r2SCAN gives Pr3Ni2Ga2 (space group Pbcm) a main component Vzz of the EFG tensor at Ni of 6.39 ×10²¹ V/m², an EFG asymmetry (Ni) of 0.07, a Ni quadrupolar coupling magnitude of 25.0 MHz and a highest NQR transition frequency for Ni of 12.5 MHz.
r2SCAN predicts that hexagonal GdCd3 (space group P6_3/mmc, no. 194) has an average Bader volume per Gd atom of 19.8 Å3 and an average Bader volume per Cd atom of 24.9 Å3.
r2SCAN gives cubic Ca3Ni4Al4 (space group I-43m, no. 217) an E_f of -0.42 eV per atom.
r2SCAN shifted to the HSE06 gap predicts that cubic Ag3AuS2 (space group I4_132, no. 214) has a direct absorption coefficient at 589 nm of 14 per μm and a theoretical maximum power conversion efficiency of a 0.5 μm thick solar cell from direct absorption of 26.8 %.